PBEsol gives monoclinic TaNb2N3 [No. 8] a volume of 10.6 Å³ per atom. PET-OMat-S (machine-learned potential) gives Ta2NbC3 [P-3m1] a volume of 11.3 Å³ per atom. MACE-MPA-0+D3(BJ) (machine-learned potential) predicts that monoclinic Hf5ZrN6O3 [No. 8] has a transverse speed of sound in a polycrystal of 2.820 km/s and an elastic Debye temperature of 412.5 K. PBE gives the (100) surface plane of orthorhombic WReCo2P2 [No. 31] (3.8 Å film) a density of states within about 0.2 eV of the Fermi level of 1.105 states/eV per atom. As measured, Rb (Im-3m) has a vacancy formation energy of 0.27 eV. MACE-MPA-0 (machine-learned potential) predicts that a neutral Rb vacancy in Rb [Im-3m] (32-atom cell, from the pure elements) has a formation energy of 0.18 eV. LDA predicts that a sheet of TiSSe [P3m1] (1 layer) has a work function of 5.73 eV. PBEsol predicts that neutral V_Si in tetragonal MoGeSi [No. 107] (27-atom cell, from the pure elements) has a formation energy of 2.63 eV. r2SCAN+rVV10 predicts that Br_Te (site 4 of 5) in trigonal Ge2BiGaTe5 [No. 156] (5% Br) has a lattice constant a of 4.139 Å, a lattice constant c of 17.73 Å, a mean distance from the doped site to its 6 nearest neighbours of 3.199 Å and a change in volume per atom of 0.531 %.